DFT results

gaseous Ni(C5H5)2, from the crystal with space group P21/c, 2 formula units per primitive cell, an ordered model of a disordered crystal / r2SCAN on an unrelaxed geometry taken from a crystal / energy of the S = 0 state relative to the S = 1 state 96 kJ/mol